Simulation summary

TaWMo14 (P4/mmm), neutral Mo vacancy defect (VMo) (site 1 of 5), 32-atom cell, from the pure elements by PET-MAD-S 1.6 (machine-learned potential) → energy of formation 3.1 eV
Zr2TiRh3 (Immm), neutral Rh-on-Zr antisite, 36-atom cell, from the pure elements by r²SCAN → energy of formation 1.8 eV
In6P3As2Sb (Pm), neutral P vacancy (site 3 of 3), 24-atom cell, from the pure elements by SevenNet-0 (machine-learned potential) → energy of formation 1.6 eV
TiW2MoAl12 (Pmm2), neutral Mo-on-W antisite defect (MoW) (site 2 of 2), 32-atom cell, from the pure elements by r²SCAN+SOC (remark: doubtful: it includes the strain energy of another functional's geometry) → energy of formation -0.8 eV
NbMn8Ru3 (P3m1), neutral Mn vacancy defect (VMn) (site 1 of 4), 36-atom cell, from the pure elements by AM05 (remark: doubtful: it includes the strain energy of another functional's geometry) → energy of formation 2.9 eV
In2GaAl3Sb6 (P3m1), neutral In vacancy defect (VIn) (site 1 of 2), 36-atom cell, from the pure elements by PET-OMat-S (machine-learned potential) → energy of formation 1.8 eV
PtPdNi3 (C2/m), neutral Ni vacancy defect (VNi) (next to 7 Ni, 2 Pd and 3 Pt), 30-atom cell, from the pure elements by PET-OMat-S (machine-learned potential) → energy of formation 1.3 eV
Cd3Zn3S4Se2 (P-4m2), neutral Cd-on-Zn antisite defect (CdZn) (next to 2 S and 2 Se), 24-atom cell, from the pure elements by r²SCAN → energy of formation 0.3 eV
Hf5Mo5Ge6 (P321), neutral Mo vacancy defect (VMo) (13-fold site), 32-atom cell, from the pure elements by GGA-PBEsol → energy of formation 1.4 eV
SrTiVO5 (C2/c), neutral O vacancy defect (Va_O) (site 3 of 3), 32-atom cell, from the pure elements by HSE06 (remark: doubtful: it includes the strain energy of another functional's geometry) → energy of formation 4.3 eV
Y8Ge3TeSe4 (R-3m), neutral B in an interstitial position (B_i), 32-atom cell, from the pure elements by rMS-RPBEl (remark: doubtful: it includes the strain energy of another functional's geometry) → energy of formation 2.2 eV
In3AlP2As2 (P3m1), neutral As vacancy (next to 4 In), 32-atom cell, from the pure elements by GGA-PBEsol (remark: doubtful) → energy of formation 2.1 eV
Ni2B (Fm-3m), neutral Ni vacancy, 24-atom cell, B-rich by LDA (remark: doubtful: it includes the strain energy of another functional's geometry) → energy of formation 1.7 eV
Ga7AlP8 (Pm), neutral P vacancy defect (VP) (site 3 of 6), 32-atom cell, from the pure elements by HSE06 (remark: doubtful: it includes the strain energy of another functional's geometry) → energy of formation 4.0 eV
Ca4PAsBr2 (P2/m), neutral Br-on-P antisite, 32-atom cell, from the pure elements by PET-OMat-S (machine-learned potential) → energy of formation 0.4 eV
CeCr2CSi2 (P4/mmm), neutral C interstitial (C_i), 24-atom cell, from the pure elements by r²SCAN (remark: doubtful: the cells may be in different spin or electronic states, so their differences needn't come from the stated change) → energy of formation 2.1 eV
Cd2HgSeTe2 (P3m1), neutral Cd vacancy defect (VCd) (next to 4 Se), 36-atom cell, from the pure elements by MACE-MPA-0 (machine-learned potential) → energy of formation 2.2 eV
Sc4CdZnO8 (F-43m), neutral H in an interstitial position (H_i), 28-atom cell, from the pure elements by r²SCAN+D3(BJ)-ATM → energy of formation 2.3 eV
Mg3Y2Cu (R-3m), neutral Y vacancy defect (VY), 24-atom cell, from the pure elements by r²SCAN → energy of formation 1.9 eV
K2NbCl6 (P-3m1), neutral Nb interstitial, 27-atom cell, from the pure elements by PET-MAD-S 1.6 (machine-learned potential) (remark: doubtful: it includes the strain energy of another functional's geometry) → energy of formation 0.6 eV
V3Mo5N8 (P2/m), neutral Mo vacancy defect (Va_Mo) (site 1 of 4), 32-atom cell, from the pure elements by r²SCAN → energy of formation 2.8 eV
T2-Ta5B2Si (I4/mcm), neutral B-on-Si antisite defect (BSi), 32-atom cell, from the pure elements by r²SCAN-L (remark: doubtful: it includes the strain energy of another functional's geometry) → energy of formation 1.3 eV
Zr5GaSn2 (C2/c), neutral Zr vacancy defect (VZr) (6-fold site), 32-atom cell, from the pure elements by r²SCAN+SOC (remark: doubtful: it includes the strain energy of another functional's geometry) → energy of formation 2.3 eV
Pb3SnS4 (Pmm2), neutral Sn interstitial (Sn_i), 32-atom cell, from the pure elements by HSE06 (remark: doubtful: it includes the strain energy of another functional's geometry) → energy of formation 3.1 eV